WO* + * → W* + O* on W(110), with * a surface site; RPBE//rev-vdW-DF2; activation energy from the adsorbed reactant: 0.95 eV
ligand redistribution Pt(CH3)2(CO)2(g) + BH3(g) → PtH(CH3)(CO)2(g) + BH2CH3(g); transition-state theory with Eckart tunneling on ωB97M-V//ωB97X-D3(BJ) (remark: not checked against measurements; overstated, as the saddle lies below the reactants); log10 of the ratio of reaction rate to collision rate at 100 °C in the high-pressure limit: -5.8; log10 of the ratio of reaction rate to collision rate at 200 °C in the high-pressure limit: -5.6; log10 of the ratio of reaction rate to collision rate at 300 °C in the high-pressure limit: -5.4; log10 of the ratio of reaction rate to collision rate at 400 °C in the high-pressure limit: -5.2
the reaction cyclo[C(CHCH3)CCHCHCH]* → cyclo[C(CHCH3)CCCHCH]* + H* on Si-terminated NiSi2(111); harmonic transition-state theory on r²SCAN+rVV10//rev-vdW-DF2 (remark: the same calculation in rev-vdW-DF2 missed its lab check on barriers); decadic logarithm of the forward rate coefficient in s⁻¹ at 200 °C: -1.5; decadic logarithm of the forward rate coefficient in s⁻¹ at 300 °C: 1.1; decadic logarithm of the forward rate coefficient in s⁻¹ at 400 °C: 2.9; log10 kb (s⁻¹ per site, unit coverages) at 300 °C: 3.2
an O vacancy near the interface of amorphous HfO2 on amorphous Al2O3, 1.7 Å into the amorphous HfO2 from interface 2, at a site bonded to 1 Al + 2 Hf, Fermi level at the VBM of amorphous HfO2, against O2 molecules; DFT-HSE06 (remark: one site in one model; includes a wider rearrangement of the stack; the carrier is trapped on other atoms nearby; not converged with the cell's size; not checked against measurements); formation energy, charge state +1: 1.72 eV